Calculated properties

Compound & Symmetry & Case & Functional & Remark & Result & experimental value \\
\hline
NaSnF$_2$Cl & P2$_1$/m & - & DFT-HSE06 & - & computed band gap E$_g$ 4.52 eV & - \\
SrTe & P63/mmc & - & DFT-HSE06 & - & mean atomic volume 38.0 Å³ per atom & - \\
(1 1 0) Nb$_2$WMo surface & P4/mmm & 6.8 Å film & DFT-r2SCAN & - & D(E) averaged from about 0.2 eV below to about 0.2 eV above E$_F$ 1.018 states/eV per atom & - \\
Hf$_3$Zr$_2$S$_6$Se$_4$ & Cm & - & vdW-DF-C09 & - & computed band gap E$_g$ 0.60 eV & - \\
(10$\bar{1}$0) Zr$_6$CuAs$_2$ surface & P$\bar{6}$2m & 12.8 Å film & PET-OMAD-S (machine-learned potential) & - & surface energy σ 1.68 J m⁻² & - \\
SrPdRhGe2 & P4/nmm & - & vdW-DF3-opt2 & - & D(E) averaged from about 0.4 eV below to about 0.4 eV above E$_F$ 0.450 states/eV per atom & - \\
ZrRhSn & P$\bar{6}$2c & $\mathrm{Ag_{Rh}}$ center (9-fold site), 1 in 12 & DFT-r2SCAN & - & cell parameter a 7.347 angstrom; cell parameter along the c axis 7.382 angstrom; average distance from the dopant site to its 9 nearest neighbors 2.848 angstrom; ΔV$_{atom}$/V$_{atom}$ 0.998 % & - \\
indium & P6$_3$/m & - & DFT-PBEsol & - & cell parameter a 8.852 angstrom; cell parameter along the c axis 4.830 angstrom; crystal density 6.980 g cm⁻³; mean nearest-neighbour distance 3.112 angstrom; minimum distance between any two atoms 3.037 angstrom & In (I4/mmm): density = 7.27 g/cm³ \\
stannite Cu$_2$CdSnTe$_4$ & - & $\mathrm{Zr_{Cd}}$ center, 1 in 4 & DFT-HSE06 & - & computed E$_{LUMO}$ − E$_{HOMO}$ 0.000 eV & - \\
(0 1 0) Ag$_4$CuIn surface & Amm2 & 5.9 Å film & DFT-r2SCAN & doubtful & D(E) averaged from about 0.2 eV below to about 0.2 eV above E$_F$ 0.320 states/eV per atom & - \\
Cd$_5$ZnS$_5$Te & P3m1 & $\mathrm{Tl_{Cd}}$ center (site 3 of 5), 1 in 20 & PET-OMat-S+D3(BJ) (machine-learned potential) & - & energy of substitution 1.42 eV & - \\
MgCdI$_4$ & P2/m & two-dimensional crystal, 2 layers & HSE06+D3 & - & mean nearest-neighbour distance 2.938 angstrom; height difference Δz between the highest and lowest atoms 10.46 angstrom; mean spacing of neighbouring layers 7.064 angstrom & - \\
yttrium aluminum chloride (Y4AlCl5) & No. 2 & - & SOGGA & - & D(E) averaged from about 0.4 eV below to about 0.4 eV above E$_F$ 0.386 states/eV per atom & - \\
ZrO2 & Pca21 & Pt substituting for Zr, 1 in 16 & MS-B86bl & - & computed maximum gap around the Fermi energy 2.736 eV; computed E$_{LUMO}$ − E$_{HOMO}$ 2.736 eV & undoped ZrO2 (phase not stated): band gap = 5.8 eV (indirect) \\
La$_5$As$_4$S & Fmmm & - & rev-vdW-DF2 & - & D(E) averaged from about 0.4 eV below to about 0.4 eV above E$_F$ 0.228 states/eV per atom & - \\
In$_5$Ga$_3$Te$_8$ & I4/mmm & $\mathrm{Ga_{Te}}$ (q = 0) center (next to 1 Ga and 5 In), 32-atom cell & DFT-PBEsol & - & D(E) averaged from about 0.4 eV below to about 0.4 eV above E$_F$ 0.384 states/eV per atom & - \\
CoNiSnSb & Pmma & - & DFT-HSE06 & - & compression modulus 136 GPa & - \\
(1 0 1) Rb$_2$PdBr$_4$Cl$_2$ surface & I4/mmm & 5.9 Å film & TASK & - & VBM depth below vacuum 6.55 eV & - \\
Sr$_5$N$_2$Se$_2$ & C2/m & - & DFT-r2SCAN & - & hole eff. mass (directional harmonic avg.) 1.688 m_e; polycrystalline shear modulus in the Voigt-Reuss-Hill approximation 23.12 GPa; modulus of elasticity (Hill average) 59.75 GPa; polycrystalline Poisson's ratio ν (Hill average) 0.292; longitudinal sound speed in the polycrystalline material 4.264 km s⁻¹; S-wave velocity of the polycrystalline material 2.310 km s⁻¹ & - \\
Mn$_4$Co$_8$Zn$_3$In & Pm$\bar{3}$m & - & DFT-PBEsol & - & E$_{mix}$ (ref. MnCo$_2$Zn and MnCo$_2$In, both Fm$\bar{3}$m) 12.56 meV per atom; polycrystalline shear modulus in the Voigt-Reuss-Hill approximation 78.99 GPa; modulus of elasticity (Hill average) 209.8 GPa; frequency of the highest optical mode at Γ in the computed cell 304.7 cm⁻¹; polycrystalline Poisson's ratio ν (Hill average) 0.328 & - \\
chalcopyrite zinc germanium arsenide & - & $\mathrm{Bi_{Ge}}$ center, 1 in 8 & DFT-PBEsol & - & energy of substitution 1.22 eV & - \\
(0 0 1) NbPt$_8$ surface & I4/mmm & 7.8 Å film & DFT-PBEsol & - & surface energy σ 2.51 J m⁻² & - \\
BaLaTe$_2$ & R3m & $\mathrm{V_{Ba}}$ (q = 0) center, 28-atom cell & DFT-HSE06 & - & D(E) averaged from about 0.4 eV below to about 0.4 eV above E$_F$ 0.437 states/eV per atom & - \\
(1 1 0) Zr$_5$In$_3$ surface & Fmmm & 10.2 Å film & DFT-r2SCAN & - & surface energy σ 1.43 J m⁻² & - \\
Mg2YSi2 & P4/mmm & neutral Y vacancy, 30-atom cell, from the pure elements & PET-MAD-S 1.6 (machine-learned potential) & - & E$_f$ 3.71 eV & - \\
Sc$_3$RuAg$_2$ & P4/mmm & $\mathrm{V_{Sc}}$ (q = 0) center (14-fold site), 24-atom cell, from the pure elements & r2SCAN+rVV10 & - & E$_f$ 2.01 eV & - \\
Ga2SiSe & I-42d & - & vdW-DF3-opt1 & - & computed band gap E$_g$ 0.90 eV & - \\
CaLa$_4$Te$_5$ & I4/mmm & $\mathrm{V_{La}}$ (q = 0) center (site 1 of 2), 50-atom cell & DFT (LDA) & - & D(E) averaged from about 0.4 eV below to about 0.4 eV above E$_F$ 0.442 states/eV per atom & - \\
Cu8In & I4/mmm & - & SOGGA & - & D(E) averaged from about 0.4 eV below to about 0.4 eV above E$_F$ 0.312 states/eV per atom & - \\
TaNbRu$_6$ & I4/mmm & $\mathrm{Hf_{Ta}}$ center, 1 in 4 & HSEsol & - & D(E) averaged from about 0.4 eV below to about 0.4 eV above E$_F$ 0.895 states/eV per atom & - \\
Ca2Pd3 & - & (110) film, about 9 Å thick & DFT-PBEsol & - & cell parameter a 5.443 angstrom; b 8.076 angstrom; mean nearest-neighbour distance 2.710 angstrom; height difference Δz between the highest and lowest atoms 7.961 angstrom & - \\
Mg$_4$Ta$_3$TiN$_8$ & R$\bar{3}$m & $\mathrm{V_{N}}$ (q = 0) center (next to 3 Mg, 2 Ta and 1 Ti), 32-atom cell & DFT-r2SCAN & - & D(E) averaged from about 0.4 eV below to about 0.4 eV above E$_F$ 0.273 states/eV per atom & - \\